Simulation summary

[DFT-r2SCAN] InGaZnO4 (amorphous, low density, 5.53 g/cm³), O atom (bonded to 2 Ga and 1 Zn; 2.91 Å from the defect) (the higher in shift of 2 such) at an O vacancy holding one H (charge -1; as H on metal; the missing O was bonded to 1 Ga and 2 Zn; nearest metals Ga at 1.6 Å, Zn at 2.4 Å, Zn at 2.8 Å, Zn at 3.3 Å and Ga at 3.3 Å) (remark: not checked against measurements; a learned potential made the glass; metals trap two of the electrons, and in HSE06 such forms are almost never as stable as charge +1; without the cell's charged background, about 0.2 eV higher per unit of positive charge; with the core hole its sign may differ): initial-state O 1s binding energy relative to the average for oxygen in the defect-free film = 0.41 eV, O 1s binding energy shift in the initial-state approximation, relative to the same atom without the defect = -0.02 eV